cubic indium sesquioxide, v$_{\mathrm{In}}$-N$_{\mathrm{O}}$ complex, In site with O coordination number 6 and average bond distance 2.19 Å, supercell moment 1 μB for charge +1, 2 μB for charge 0, metastable atomic arrangement for charge +1 by HISS (remark: one charge is never the lowest (negative U); the host also self-traps holes; such barriers missed their lab check, and real ones can be far lower) -> Marcus barrier height for hole trapping at the defect with charge 0 0.04 eV
N vacancy near the heterointerface of Al$_{0.5}$Ga$_{0.5}$N grown pseudomorphically on GaN(0001), 6.1 Å into Al$_{0.5}$Ga$_{0.5}$N from interface 1, the Ga-polarity (0001) surface of GaN adjoining Al$_{0.5}$Ga$_{0.5}$N, 2 Al + 2 Ga first neighbours by HISS (remark: one site in one model; the same calculation in HSE06 missed its lab check) -> effective correlation energy U (negative for negative-U behavior), charge state +2 -0.04 eV, effective correlation energy U (negative for negative-U behavior), charge state +1 2.83 eV, effective correlation energy U (negative for negative-U behavior), charge state 0 0.30 eV
hydrogen-covered AlN(000-1), reaction AlCH3(g) + H* → AlH(CH3)* (insertion in a surface bond) at a surface N atom, H atop 3 of 4 outermost atoms, 1.00 nm² lateral cell by r2SCAN+rVV10 (remark: charges from the smooth valence density) -> AIM charge of the reacting N atom in the transition structure -2.15 e, AIM charge of the reacting H atom in the transition structure -0.28 e, AIM charge of the reacting Al atom in the transition structure 1.64 e
HfN in Fm-3m, Cd migration by the vacancy mechanism, on Hf's site, paired with a vacancy of Hf by r2SCAN meta-GGA (remark: not checked against measurements) -> impurity–vacancy binding energy (positive if attractive) 0.03 eV
amorphous InZnO_x (In/Zn = 1/3), O atom (bonded to 4 In; 3.89 Å from the defect) at interstitial H (charge +1; as a hydroxyl; nearest metals Zn at 2.3 Å, Zn at 2.4 Å, In at 2.7 Å, Zn at 2.9 Å and Zn at 3.2 Å) by r2SCAN meta-GGA (remark: not checked against measurements; a learned potential made the glass; includes a lasting rearrangement of the glass; without the cell's charged background, about 0.2 eV higher per unit of positive charge; with the core hole its sign may differ) -> initial-state O 1s binding energy relative to the average for oxygen in the defect-free film 0.42 eV, O 1s binding energy shift without final-state effects, relative to the same atom in the absence of the defect 0.07 eV
a-In–Ga–Zn–O with cation ratio In:Ga:Zn = 5:1:3, defects: none by LAK on r2SCAN geometries (remark: such values missed their lab check; a learned potential made the glass) -> highest average absolute ⁶⁷Zn quadrupole coupling constant C_Q of 6 quenched models 22.3 MHz, 1σ configurational spread of the mean ⁶⁷Zn quadrupole coupling magnitude C_Q among 6 quenched configurations 1.0 MHz, gallium-71 mean absolute C_Q (average of 6 quenched samples) 14.9 MHz, mean size of the quadrupole coupling C_Q of ⁷¹Ga, lowest of 6 quenched samples 11.2 MHz, mean size of the quadrupole coupling C_Q of ⁷¹Ga, highest of 6 quenched samples 17.7 MHz, 1σ inter-sample scatter of the mean ⁷¹Ga NQCC magnitude, C_Q, over 6 quenched models 2.3 MHz
nitrogen dangling bond with two Si neighbours and one Ga neighbour plus an added F atom, near the interface of Si$_{3}$N$_{4}$ grown on the polar faces of Al$_{0.25}$Ga$_{0.75}$N, Al$_{0.25}$Ga$_{0.75}$N(0001) metal face/a-Si$_{3}$N$_{4}$ interface 1, 1.1 Å into the Si$_{3}$N$_{4}$ by HSE06 hybrid DFT (remark: one site in one model; the site was built around H, so may be tight; a lower structure may be missing; the passivant doesn't stay bonded at the defect; the defect moves or rebonds away from this site; not checked against measurements) -> E$_{bind}$(F) referenced to F interstitial 4.7 Å deep in a-Si$_{3}$N$_{4}$, E$_{F}$ = (E$_{V}$ + E$_{C}$)/2 of Al$_{0.25}$Ga$_{0.75}$N, positive for binding -1.73 eV, F dissociation energy to an interstitial site 4.7 Å into a-Si$_{3}$N$_{4}$, E$_{F}$ at the Al$_{0.25}$Ga$_{0.75}$N CBM (positive if bound) -2.28 eV
bare m-HfO$_{2}$(-111) surface, one impact of a neutral 25 eV Ar atom, 75° off-normal incidence, trajectory 1.67 Å from Hf 0.9 Å beneath the top and 1.94 Å from O 0.4 Å beneath the top, 0 K substrate, depths referenced to the uppermost host atom, positive downward, negative above it by r2SCAN molecular dynamics (remark: the total energy wasn't well conserved; one trajectory, not a mean) -> potential energy gained by the system at time 36.6 fs 0.06 eV, potential energy gained by the system at time 42.6 fs 0.02 eV, potential energy gained by the system at time 78.1 fs 1.46 eV, potential energy gained by the system at time 85.5 fs 3.52 eV, potential energy gained by the system at time 103.1 fs 1.69 eV, potential energy gained by the system at time 133.8 fs 1.04 eV
HfSiO4 in I41/amd, Sc on Hf's site, charge +1, spin 1, about C1 symmetry, nucleus: O with 1 Si at 1.60 Å, 1 Hf at 2.19 Å and 1 Sc at 2.29 Å, 2.73 Å from the atom with the most spin by HSE06 hybrid DFT (remark: a lower, rearranged state exists; the sign means little, as η is near 1) -> ¹⁷O quadrupolar coupling constant C$_{Q}$ 3.04 MHz, η$_{Q}$ 0.93
amorphous SiO$_{2}$ on an amorphous InGaZnO$_{4}$ substrate (structural model 2), O vacancy (charge 0; 2.9 Å into the amorphous SiO2 from the interface; nearest its centre are O at 2.6 Å, O at 2.6 Å and O at 2.7 Å) in a stack by PBEsol on HSE06 geometries (remark: atoms' shifts narrowly missed their lab check; one small model of the interface; includes a wider rearrangement of the stack; atoms move off their sites; the carrier is trapped on other atoms nearby) -> initial-state contribution to the defect-induced Si 2p binding-energy shift of an atom 3.0 Å from the defect's center -0.27 eV, initial-state contribution to the defect-induced O 1s binding-energy shift of an atom 3.0 Å from the defect's center 0.15 eV, initial-state O 1s core-level shift (CLS) in binding energy due to the defect for a single atom at 3.1 Å from its centre (lower in value of 2 inequivalent sites there) -0.39 eV, initial-state O 1s core-level shift (CLS) in binding energy due to the defect for a single atom at 3.1 Å from its centre (higher in value of 2 inequivalent sites there) 0.11 eV, initial-state contribution to the defect-induced O 1s binding-energy shift of an atom 3.3 Å from the defect's center -0.15 eV, initial-state contribution to the defect-induced Si 2p binding-energy shift of an atom 3.3 Å from the defect's center -0.49 eV
cubic Zn$_{4}$SeS$_{3}$ in P-43m, cubic, Mn$_{\mathrm{i}}$ center, alloy with ordered site occupancies by r2SCAN meta-GGA (remark: a lower state may be missing) -> m$_{loc}$(Mn), q = 0, PAW-sphere projection 3.12 μB, m$_{loc}$(Mn), q = -1, PAW-sphere projection 3.73 μB
gallium(III) nitride, P$_{\mathrm{N}}$-Ca$_{\mathrm{Ga}}$ complex, total magnetic moment 0 μB for q = +1 and 1 μB for q = 0, metastable configuration at q = 0 by HISS (remark: a lower electronic state was found; the carrier changes its orbital on the way; one vibration describes it poorly; from an extrapolated curve; such barriers missed their lab check, and real ones can be far lower) -> electron capture barrier E$_{b}$ (classical, CCD, initial charge state q = +1) 0.00 eV
ZnO (space group P63mc) doped with 1.2×10²¹ cm⁻³ Mn (2.78% of the Zn sublattice), neutral dopants in a periodic supercell, undoped r2SCAN lattice parameters, without SOC by r2SCAN meta-GGA (remark: not checked against measurements) -> computed undoped band-gap energy E$_{g0}$ 1.232 eV
amorphous In-Ga-Zn oxide (In:Ga:Zn = 1:1:4), Zn atom (bonded to 4 O; 3.74 Å from the defect) at interstitial H (charge -1; as a hydroxyl; nearest metals Zn at 2.3 Å, Zn at 2.7 Å, Zn at 2.7 Å, Ga at 2.8 Å and In at 2.8 Å) by LAK on r2SCAN geometries (remark: such values missed their lab check; a learned potential made the glass; metals trap two of the electrons, and in HSE06 such forms are almost never as stable as charge +1; includes a lasting rearrangement of the glass) -> ⁶⁷Zn NMR quadrupolar coupling parameter C_Q -13.3 MHz
corundum (aluminium oxide), Pb$_{\mathrm{Al}}$ center, minimum-energy configuration at every charge state by HSE06 hybrid DFT (remark: not checked against measurements) -> V$_{rel}$ (q = 0) 15.4 Å³
beta-trisilicon tetranitride, Mg$_{\mathrm{Si}}$-Hf$_{\mathrm{Si}}$ complex, total spin moment of 0 μB in the 0 charge state and 1 μB in the -1 charge state by HISS + one-dimensional multiphonon theory with HSE06 coupling (remark: a lower electronic state was found; one vibration describes it poorly; other routes probably dominate; such values missed their lab check badly, and real capture can be far faster) -> direct MPE hole capture cross section at 300 K (initial charge -1) 3.5e-19 cm²
hafnium zirconate in Pc, monoclinic, Y$_{\mathrm{Zr}}$-Ti$_{\mathrm{Hf}}$ complex, polar orthorhombic phase, Hf and Zr in alternate (001) planes, charge 0, spin 1/2, about C1 symmetry, nucleus: Y with 8 O at 2.16 to 3.02 Å, part of the defect, 2.38 Å from the atom with the most spin by r2SCAN on HSE06 geometries (remark: hardly checked against measurements for such a metal; a lower, rearranged state exists; the isotropic part lacks core polarization) -> isotropic HFCC of ⁸⁹Y 0.76 MHz, anisotropic ⁸⁹Y hyperfine parameter b (A∥ = a + 2b) -0.47 MHz
beta-gallia, Mo$_{\mathrm{Ga}}$ center, charge 0, spin 3/2, on the Ga site with 6 O at a mean 2.00 Å, about Cs symmetry, nucleus: Ga with 6 O at 1.93 to 2.09 Å, 3.12 Å from the atom with the most spin, mean of 2 alike by DD-PBE0 on HSE06 geometries -> C$_{Q}$(⁶⁹Ga) 12.1 MHz, Voronoi atomic spin population ρ 0.006 electrons
uncovered (111) face of iridium, C atom (bonded to H, 2 C and Hf) of intact adsorbed HfCp(NMe2)3, at a coverage of 0.98/nm² by PBEsol ΔSCF on r2SCAN+rVV10 geometries (remark: its lab check passed, but had no case like this; partly dissociated, with a bond stretched by over 18%) -> E$_{B}$(C 1s) (E$_{F}$ = 0, calibrated to one experimental line) 283.78 eV
cubic molybdenum in Im-3m, cubic, (100) cleavage through a layer of substitutional Mg on Mo sites, 2.52 Mg atoms/nm² (1 per 4 primitive surface cells), charge-neutral supercell, cleaved between atomic layers 1.58 Å apart by PBEsol on rescaled r2SCAN geometries (remark: the same calculation in r2SCAN missed its lab check; may be of another magnetic state) -> change in relaxed work of separation per Mg atom (bulk-to-surface segregation energy, negative if embrittling) -2.46 eV, relative shift of the relaxed separation work from the pure-crystal value -14.2 %
Ge–N bond breaking by HF$_{2}$⁻(aq) in the GeF$_{3}$-NH$_{2}$ cluster model of an oxidized Ge nitride surface, associative pathway, second alternative to the lowest one located, 3 additional explicit waters, etchant concentration 1 mol/L by r2SCAN-D4/SMD//B3LYP-D4 (remark: this method missed its lab check; rough, as a constrained structure stands in for a saddle) -> Δ‡G at 25 °C (greatest increase from the reactants or any preceding local minimum) 88.0 kJ mol⁻¹
WBr5 adsorbate on tetragonal WSi2(112) (Si termination) precovered with CH3 at 4.8 nm⁻², supercell area of 1.24 nm² by RPBE//rev-vdW-DF2 (remark: the same calculation in rev-vdW-DF2 missed its lab check on clean surfaces; the surface itself rearranges; the layer rearranges into a higher form than its reference, and a lower one may exist) -> surface binding energy of the adsorbate, E$_{b}$ (negative if bound) 2.50 eV, ΔΔE_ads vs. clean surface (positive = weaker binding) 4.25 eV
reaction of Al(CH3CH(CH2)CH3)2* with TiI4* to form Al(CH3CH(CH2)CH3)2I* and TiI3* on Al-terminated Al3Ti(110) by rev-vdW-DF2 (remark: this method puts whole depositions too far uphill) -> ΔE of reaction with adsorbates at infinite separation 0.05 eV
cubic copper in Fm-3m, cubic, Mn_Cu-O_i pair, separated by 1.85 Å, 3 host atoms adjacent to both, 3 Cu around O, 108-site supercell by r2SCAN meta-GGA -> Mn magnetic moment 3.78 μB, O magnetic moment 0.03 μB
(2×2) adatom and rest-atom reconstruction of bare Si(111), B atom (in BCl2; bonded to 2 Cl, and to Si of the surface) of reacted BCl3 (split into BCl2 (on Si) and Cl (on Si)), at a coverage of 0.65/nm² by r2SCAN on r2SCAN+rVV10 geometries (remark: the real surface's full reconstruction is left out; other products may be lower; less sure, as electrons probably drifted into a level that the hole pulls down) -> Q$_{Bader}$ of B (final state, incl. core-hole charge) -0.19 e, number of electrons gained by the adsorbate on core-hole formation from Bader analysis, which overestimates the charge transfer 0.81
Na$_{2}$Si$_{2}$O$_{5}$ in the amorphous state, reaction Na-O + NH3 → Na-NH2 + H-O of one molecule with one Na-O bond, scissile Na–O bond of 2.2 Å, picked for low TS and product energy, attacked Na bound to 3 O, leaving O bound to 1 Si and 2 Na at angles of 87° and 145° to the bond by r2SCAN+rVV10 (remark: not checked against measurements; a learned potential made the glass; other bonds change too; the search is unsure in glasses with a metal; includes a lasting rearrangement of the glass) -> ΔE(free molecule + empty glass → pre-reaction complex) -0.65 eV
cubic tantalum metal in Im-3m, cubic, S$_{\mathrm{i}}$ center, S absorbed from S$_{2}$ gas into its preferred site, coordinated to 6 Ta by r2SCAN+rVV10 on rescaled r2SCAN geometries (remark: not checked against measurements) -> dissolution energy neglecting zero-point vibrations -1.21 eV, impurity solution energy after r2SCAN zero-point correction -1.15 eV
antipolar o-HfO$_{2}$ (Pbca) with 12.5% La cation substitution compensated by 3.12% vacancies on the O sublattice, coherent with the (001) plane of the polar phase at +2% biaxial strain, in its own most stable orientation, one SQS supercell (Hf$_{28}$La$_{4}$O$_{62}$) by GGA-PBEsol (remark: not checked against measurements) -> short lattice constant of the pseudocubic cell 4.996 angstrom, intermediate pseudocubic lattice constant 5.193 angstrom, largest pseudocubic lattice parameter 5.366 angstrom
the reaction MoHCp2* → MoCp2* + H* on Si-terminated Mo5Si3(110) by r2SCAN+rVV10//rev-vdW-DF2 (remark: the same calculation in rev-vdW-DF2 missed its lab check) -> forward barrier E$_{a}$,fwd, referenced to the adsorbed reactant 0.65 eV
bare tetragonal SrTiO3(001), TiO2-ended, ordered monolayer of the carboxylic acid C11H5F17O2 (R-COOH → RCOO* + H*, R = 1H,1H,2H,2H-perfluorodecyl, H* on a surface anion), 3.3 molecules/nm², 1 per cell by rev-vdW-DF2 -> total number of gauche linkages in the tails 0 per cell, average number of bonds anchoring the adsorbate to the surface 2 per molecule, average distance from the adsorbate's O to the surface Ti atoms it is bonded to 2.05 angstrom
[Sn(H$_{2}$PO$_{4}$)$_{2}$(H$_{2}$O)] in aqueous solution, distorted trigonal pyramidal, singlet, ligand bound by 2 phosphoryl O, protonated at phosphoryl O ×4; ligand, in any protonation state: phosphate by ωB97M-V/SMD//B3LYP-D4 with no outer waters -> smallest Wiberg bond order of the Sn–O–P bonds to the ligand 0.47, highest Wiberg bond order from Sn to the ligand's phosphoryl O 0.48, Sn–O(water) Wiberg bond order 0.34
amorphous InGaZnO$_{4}$ with a low mass density of 5.24 g cm⁻³, O atom (neighbours Ga at 1.83 Å (which has 4 O), In at 2.06 Å (5 O), In at 2.08 Å (6 O); 2.65 Å from the defect) at an O vacancy holding one H (charge -1; as H on metal; the missing O was bonded to 1 In, 1 Ga and 1 Zn; nearest metals Ga at 1.5 Å, Zn at 1.7 Å, In at 2.3 Å, Zn at 3.0 Å and Zn at 3.3 Å) by HSE06 on r2SCAN geometries (remark: such values missed their lab check; a learned potential made the glass; it may ionize in a larger cell; metals trap two of the electrons, and in HSE06 such forms are almost never as stable as charge +1) -> ¹⁷O QCC (C_Q) 6.31 MHz, asymmetry parameter η of the electric field gradient tensor 0.12